Calculated properties

Task: estimate the HSE06 on r²SCAN geometries result for an O atom (neighbours Ga at 1.80 Å (which has 3 O), Ga at 1.83 Å (4 O), Zn at 2.01 Å (4 O); 2.52 Å from the defect) at an O vacancy (charge +1; the missing O was bonded to 3 Ga; nearest metals Ga at 1.9 Å, Ga at 1.9 Å, Ga at 2.2 Å, Ga at 2.9 Å and Zn at 3.4 Å) in a-InGaZnO$_{4}$ (cooling rate 3 K/ps) (remark: a learned potential made the glass; this form is never the stable one in HSE06).
Answer: integrated s spin density within the atom's PAW sphere 0.005 electrons and p component of the local spin magnetization in the PAW sphere 0.060 electrons